Q: What does r²SCAN give for the Nd-Ni-Sn compound NdNiSn in Pnma?
A: The plasma frequency ω_p is 2.8 eV, the root-mean-square Fermi velocity is 0.29 ×10⁶ m/s, the electron–phonon coupling-weighted log-average phonon energy ħω_log is 11 meV, the λ-weighted rms phonon frequency √⟨ω²⟩ is 13 meV, the Eliashberg function moment 2∫ω α²F(ω) dω is 91 meV² and the λ-weighted median phonon energy is 12 meV.

Q: What does r²SCAN give for B11 TiAg in P4/nmm?
A: The a-axis plasma energy is 4.8 eV and the Drude plasma energy ħω_p in the c direction is 3.5 eV.

Task: estimate the r²SCAN result for Tb3Cu4Si4 in Immm.
Answer: a-axis plasma energy 3.9 eV, Drude plasma frequency along b 3.0 eV and Drude plasma energy ħω_p in the c direction 2.4 eV

Q: What does PBEsol give for Mn3Co4As in I4/mmm?
A: The majority-spin plasma energy is 2.8 eV, the majority-spin density of states at the Fermi level is 0.43 per eV per atom, the EPC constant λ (majority spin) is 0.19 and the spin-resolved λ_tr for the majority channel is 0.20.

Q: What does r²SCAN give for Y2PdCuGa4 in Amm2?
A: The plasma frequency ω_p is 3.3 eV, the root-mean-square Fermi velocity is 0.52 ×10⁶ m/s, the density of states at the Fermi level for both spins is 0.28 per eV per atom, the dimensionless electron–phonon coupling (EPC) strength λ is 0.30, the transport e-ph coupling strength (λ_tr) is 0.30 and the energy below which phonons contribute 50% of the transport coupling constant λ_tr is 14 meV.

Q: What does r²SCAN give for the tantalum aluminum carbide Ta3Al2C in P4_132?
A: The plasma frequency ω_p is 2.2 eV, the root-mean-square Fermi velocity is 0.31 ×10⁶ m/s, the density of states at the Fermi level for both spins is 0.28 per eV per atom, the dimensionless electron–phonon coupling (EPC) strength λ is 0.30, the transport e-ph coupling strength (λ_tr) is 0.32 and the energy below which phonons contribute 50% of the transport coupling constant λ_tr is 17 meV.

Task: estimate the r²SCAN result for TaV4W in F-43m.
Answer: plasma frequency ω_p 3.4 eV, root-mean-square Fermi velocity 0.55 ×10⁶ m/s, electron–phonon coupling-weighted log-average phonon energy ħω_log 26 meV, λ-weighted rms phonon frequency √⟨ω²⟩ 31 meV, Eliashberg function moment 2∫ω α²F(ω) dω 100 meV² and λ-weighted median phonon energy 31 meV

Q: What does r²SCAN give for Cu2PSe4 in I-42m?
A: The plasma frequency ω_p is 2.4 eV, the root-mean-square Fermi velocity is 0.21 ×10⁶ m/s, the density of states at the Fermi level for both spins is 1.12 per eV per atom, the dimensionless electron–phonon coupling (EPC) strength λ is 0.55, the transport e-ph coupling strength (λ_tr) is 0.56 and the energy below which phonons contribute 50% of the transport coupling constant λ_tr is 10 meV.

Task: estimate the r²SCAN result for Mg2AgAu4Zn in P4/mmm.
Answer: plasma frequency ω_p 8.1 eV, root-mean-square Fermi velocity 1.30 ×10⁶ m/s, density of states at the Fermi level for both spins 0.25 per eV per atom, dimensionless electron–phonon coupling (EPC) strength λ 0.38, transport e-ph coupling strength (λ_tr) 0.39 and energy below which phonons contribute 50% of the transport coupling constant λ_tr 6.9 meV

Task: estimate the PBEsol+SOC result for Rh3Te8 in R-3.
Answer: plasma frequency ω_p 2.5 eV, root-mean-square Fermi velocity 0.40 ×10⁶ m/s, density of states at the Fermi level for both spins 0.35 per eV per atom, dimensionless electron–phonon coupling (EPC) strength λ 0.40, transport e-ph coupling strength (λ_tr) 0.43 and energy below which phonons contribute 50% of the transport coupling constant λ_tr 12 meV

Task: estimate the r²SCAN result for the Ir-Nb-Al compound Ir2NbAl in P4/mmm.
Answer: plasma frequency ω_p 6.8 eV, root-mean-square Fermi velocity 0.79 ×10⁶ m/s, electron–phonon coupling-weighted log-average phonon energy ħω_log 14 meV, λ-weighted rms phonon frequency √⟨ω²⟩ 17 meV, Eliashberg function moment 2∫ω α²F(ω) dω 160 meV² and λ-weighted median phonon energy 14 meV

Task: estimate the r²SCAN result for alpha′-Ag3In.
Answer: plasma frequency ω_p 8.6 eV, root-mean-square Fermi velocity 1.34 ×10⁶ m/s, density of states at the Fermi level for both spins 0.29 per eV per atom, dimensionless electron–phonon coupling (EPC) strength λ 0.36, transport e-ph coupling strength (λ_tr) 0.36 and energy below which phonons contribute 50% of the transport coupling constant λ_tr 8.8 meV

Task: estimate the r²SCAN result for Sc5SiS4 in I4/m.
Answer: a-axis plasma energy 4.5 eV and Drude plasma energy ħω_p in the c direction 5.3 eV

Task: estimate the r²SCAN result for ordered Ta0.8Nb0.2 in I4/m.
Answer: a-axis plasma energy 7.5 eV and Drude plasma energy ħω_p in the c direction 8.3 eV

Task: estimate the r²SCAN result for the dysprosium gold silicide DyAu2Si2 in I4/mmm.
Answer: a-axis plasma energy 5.1 eV and Drude plasma energy ħω_p in the c direction 5.0 eV

Task: estimate the r²SCAN result for the calcium nickel germanide CaNiGe2 in Cmcm.
Answer: a-axis plasma energy 5.0 eV, Drude plasma frequency along b 4.0 eV and Drude plasma energy ħω_p in the c direction 5.6 eV